Task: estimate the rev-vdW-DF2//r2SCAN+rVV10 result for the ligand transfer F* + GeCl4 → Cl* + GeFCl3, which hands Cl to a top Al atom (originally bonded to 2 O and 2 F) on (0001) surface of fluorinated α-Al₂O₃, 10.2 F atoms/nm² (1.37 nm^2 surface supercell) (remark: not checked against measurements; the starting site has a lower form).
Answer: E(most strongly bound state found) − E(separated reactants) -0.41 eV and E(separated products) − E(most strongly bound state found) 0.73 eV

Task: estimate the G0W0@ωB97X-D3(BJ)//ωB97X-D3(BJ) result for gaseous MgCp(SiMe3) (name: (cyclopentadienyl)(trimethylsilyl)magnesium) (remark: not checked against measurements).
Answer: binding energy of occupied level 14, counted from the highest, with levels of like energy grouped 27.0 eV